Simulation summary

- alpha-quartz SiO2 in P3121, (0001) surface, 9.1 Å film: PET-OMAD-S (machine-learned potential) E_surf 2.34 J m-2 [experimental value: SiO2 (quartz, P3121): mean surface energy = 0.78 J/m² (powder)]
- CuBiTeSe in Pmc21, (010) surface, 4.4 Å film: PBE+D3 (remark: doubtful: it includes the strain energy of another functional's geometry) E_surf 0.32 J m-2
- PbZnS₂(112̄0) slab in No. 160, 7.8 Å film: WC (remark: doubtful: it includes the strain energy of another functional's geometry) E_surf 0.32 J m-2
- orthorhombic zinc germanium dinitride(100) slab in No. 33, 13.5 Å film: DFT-LDA E_surf 2.00 J m-2
- PdAu(100) slab in No. 129, 8.6 Å film: PET-OMAD-S (machine-learned potential) E_surf 1.61 J m-2
- Si₅C(112̄0) slab in No. 156, 7.2 Å film: GGA-PBE E_surf 0.93 J m-2
- Pt4GeSi in C2/m, (100) surface, 13.3 Å film: PET-OMAD-S (machine-learned potential) E_surf 1.39 J m-2
- Al2Cu in P-3m1, (10-10) surface, 9.8 Å film: EAM (force field) E_surf 1.24 J m-2
- Al2MnCu in P4/mmm, (110) surface, 4.0 Å film: PET-OMat-S (machine-learned potential) E_surf 1.47 J m-2
- TiPtSiGe(010) slab in No. 26, 19.6 Å film: PET-OMAD-S (machine-learned potential) E_surf 1.62 J m-2
- CdSnTe2 in R-3m, (11-20) surface, 4.4 Å film: optB86b-vdW (remark: doubtful: it includes the strain energy of another functional's geometry) E_surf 0.31 J m-2
- strontium sulphite(010) slab in No. 11, 13.1 Å film: r2SCAN meta-GGA E_surf 0.65 J m-2
- HfTiNbN3 in Imm2, (010) surface, 4.4 Å film: GGA-PBEsol E_surf 1.57 J m-2
- Ga5N2P2As in R3m, (11-20) surface, 3.6 Å film: GGA-PBE (remark: doubtful: it includes the strain energy of another functional's geometry) E_surf 0.24 J m-2
- C11b moly disilicide(001) slab, 15.6 Å film: vdW-DF-cx (remark: doubtful: it includes the strain energy of another functional's geometry) E_surf 2.74 J m-2
- MnFeGaAs(001) slab in No. 4, 4.7 Å film: SevenNet-0 (machine-learned potential) E_surf 0.77 J m-2
- LaYO3 in P3m1, (11-20) surface, 5.7 Å film: MACE-MPA-0+D3(BJ) (machine-learned potential) E_surf 1.50 J m-2
- ScInN2 in I41/amd, (001) surface, 4.5 Å film: WC (remark: doubtful: it includes the strain energy of another functional's geometry) E_surf 1.06 J m-2
- monteponite (cadmium monoxide), (001) slab, 4.8 Å film: optB86b-vdW (remark: doubtful: it includes the strain energy of another functional's geometry) E_surf 0.87 J m-2 [experimental value: CdO (Fm-3m): mean surface energy = 0.5 J/m² (rough surface enthalpy from heat of dissolution of powder, heat of solution calorimetry)]
- beta-GaAlO₃(100) slab, 17.5 Å film: PBE+D3 (remark: doubtful: it includes the strain energy of another functional's geometry) E_surf 0.96 J m-2
- TiGeSi(001) slab in No. 15, 4.4 Å film: PET-MAD-S 1.6 (machine-learned potential) E_surf 1.68 J m-2
- chalcopyrite zinc tin antimonide(110) slab, 8.9 Å film: r2SCAN meta-GGA (remark: doubtful: it includes the strain energy of another functional's geometry) E_surf 0.54 J m-2
- TiWGe2Si2 in F222, (110) surface, 6.2 Å film: GGA-PBEsol E_surf 2.15 J m-2
- C54-titanium disilicide(001) slab, 8.5 Å film: GGA-PBE (remark: doubtful: it includes the strain energy of another functional's geometry) E_surf 1.93 J m-2